DFT results

compound	method	remark	log10 k_fwd (s⁻¹) at 200 °C	log10 k_fwd (s⁻¹) at 300 °C	log10 k_fwd (s⁻¹) at 400 °C	log₁₀(k_−1/s⁻¹), reverse step, per site with θ = 1 for each reacting adsorbate, T = 300 °C
CCO* → CO* + C* on Ir(211)	harmonic transition-state theory on r2SCAN+rVV10//rev-vdW-DF2	the same calculation in rev-vdW-DF2 missed its lab check on barriers	9.9	10.5	10.9	-0.8